Computed values

ZrNiAl (P-62m) was studied in DFT-r2SCAN, where its B0 equals 148 GPa.
UCuBa₂O₆ (I4/mmm) was studied in r2SCAN+U (remark: the magnetic order is undecided), where its magnetization M equals 0.10 μ_B/atom.